Formula & Space group & System & Method & Remark & Result \\
\hline
V$_2$SiO$_5$ & I4$_1$/amd, #141 & ε_[001] = -4.5%, uniaxial & MACE-MPA-0 (machine-learned potential) & - & mean atomic volume 11.4 A^3/atom \\
Ti3MoCN & Imm2 & - & SOGGA & doubtful: it includes the strain energy of another functional's geometry & formation energy from the elements -0.90 eV/atom \\
tristrontium aluminate & I4/mmm, #139 & external pressure of 6 GPa & HSE & - & mean atomic volume 12.3 A^3/atom \\
Cd$_5$SnS$_4$Te$_2$ & P3m1, #156 & with the lattice vectors of Cd$_5$ZnS$_4$Te$_2$ & vdW-DF3-opt1 & doubtful: the gap is so narrow that the bands may be crossed or inverted & calculated minimum vertical band gap 0.057 eV \\